Ag3CuNi2Sn2 (P-4m2, tetragonal), under biaxial strain of -1.6% in the (001) plane; DFT-PBEsol; cell parameter a 4.110 Å; c 7.241 Å; mass per unit volume 10.07 g/cm^3; average nearest-neighbor distance 2.710 Å; d_min(Sn–first shell) 2.680 Å; d_max from Sn to its first coordination shell 3.453 Å
CoNiRu2Si8 (P4mm, tetragonal), P = 6 GPa; DFT-PBE; cell parameter a 3.738 Å; c 11.68 Å; mass per unit volume 5.538 g/cm^3; average nearest-neighbor distance 2.344 Å; d_min(Si–first shell) 2.277 Å; d_max from Si to its first coordination shell 2.736 Å
Sr2RuSnO6 (C2/m); DFT-PBE; cell parameter a 9.851 Å; b-axis length 5.684 Å; c 5.771 Å; mass per unit volume 6.181 g/cm^3; average nearest-neighbor distance 2.120 Å; ∠(a, c) of the conventional cell 125.3 degrees
ordered Na0.6Li0.4F (R-3m, rhombohedral); DFT-PBEsol; cell parameter a 3.094 Å; c 38.37 Å; mass per unit volume 2.786 g/cm^3; average nearest-neighbor distance 2.168 Å; d_min(Li–first shell) 2.105 Å; d_max from Li to its first coordination shell 2.105 Å